Simulation summary

DFT-r2SCAN predicts that orthorhombic Au1 Cu2 Ni3 Sn2 (Amm2, #38) (+1% uniaxial strain along [001]) has a density of states within about 0.2 eV of the Fermi energy of 0.531 states/eV per atom, a strain energy of 0.372 meV per atom and a tension-positive uniaxial stress of 1.035 GPa.